Simulation summary

At the PBEsol level, tetragonal Pt-Cu compound Pt₈Cu (I4/mmm) (using the Rh₈Cu cell parameters) shows a theoretical band gap Eg of 0.00 eV.
At the TASK level, CdNb2O6 (C2/m) shows a median ħω of optical transitions of 8.526 eV.
At the OFR2 level, orthorhombic Ag-Al compound Ag₂Al (Cmcm) shows a density of states within about 0.2 eV of the Fermi energy of 0.272 states/eV per atom.
At the PBEsol level, Lu2Si2O7 (C2/m) (at 4.5 GPa) shows an electron band mass of 0.46 mₑ.
According to PBEsol, tetragonal In₂Sc₆CN (P4/mmm) has a volume per atom of 17.8 Å³ per atom.
According to HLE16, PbHfSe3 (Pm-3m) (remark: doubtful) has an electron band mass of 0.30 mₑ.
According to PBEsol+SOC, tetragonal Pd-Ag-Sn compound PdAgSn (P4/nmm) has a theoretical band gap Eg of 0.00 eV.
According to PBEsol, Sr3NiN2O (P4/mmm) (+1.5% biaxial strain in the (001) plane) has a highest spin moment of any atom of 0.933 μB, an E_strained − E_unstrained of 3.847 meV/atom and an average in-plane stress (tensile positive) of 2.371 GPa.
At the SevenNet-0 (machine-learned potential) level, tetragonal Fe-Ni-Pd compound Fe₂NiPd (P4/mmm) shows a GH of 38.96 GPa, an E_VRH of 105.8 GPa, a c11 of 133.9 GPa, a c12 of 129.3 GPa, a c13 of 88.71 GPa and a c33 of 241.1 GPa.
According to PBEsol, orthorhombic Mn₂STe (Pmc2₁) has a magnetization M of 2.43 μB per atom.
According to r²SCAN+D3(BJ), trigonal Mo₂Ta₂S₇Te (P3m1) (-0.5% [11̄00] uniaxial strain) has a volume per atom of 19.5 Å³ per atom.
According to PBEsol, orthorhombic LaRuSi₂ (lanthanum ruthenium silicide) (Cmcm) has a θD^el of 412.8 K.
According to PBEsol, tetragonal Mg-Co-Pb compound MgCo₂Pb (P4/mmm) has an E_f of 0.25 eV/atom.
At the PET-OMat-S (machine-learned potential) level, CdSn2Se3 (I4/mmm) shows an E_f of -0.45 eV/atom.
According to PBEsol, orthorhombic Sn₃N₄ (tin nitride) (Pnma) (remark: doubtful) has an E_f of 0.23 eV/atom.
According to LDA, trigonal AlBN₂ (P3m1) ((0001) biaxial strain, ε = +0.75%) has an E_strained − E_unstrained of 1.626 meV/atom and an average in-plane stress (tensile positive) of 4.287 GPa.